First-principles data

Compound, Space group, System, Theory, Result
rhombohedral LaAlO3, R-3c, Mg on Al's site next to N on O's site, HSE06, E(+3/+4) - E_VBM 0.14 eV; E_CBM - E(+3/+4) 5.32 eV; E(+2/+3) - E_VBM 1.25 eV; E_CBM - E(+2/+3) 4.22 eV; E(−2/−1) - E_VBM 2.24 eV; E_CBM - E(−2/−1) 3.22 eV
triclinic CaHgP2O7, P-1, -, r²SCAN, magnitude of the Hg quadrupole coupling constant 147 MHz; highest-frequency Hg NQR line 81.3 MHz